First-principles data

[PBE0-D3(BJ)] gas-phase reaction Y(NMe2)3 → YH(NMe2)2 + MeN=CH2 (remark: not checked against measurements; the saddle lies below the separated products): Δ‡H at 298 K (one step) = 106.9 kJ/mol, one-step activation entropy at 298 K and 1 bar = 2 J/(mol K)